When Y3Ni25 [P-3m1] is calculated with r²SCAN, the density is 8.28 g/cm³, the energy above competing phases is 47 meV/atom, the cohesive energy is 4.74 eV/atom and the states at Fermi level is 0.98 per eV per atom.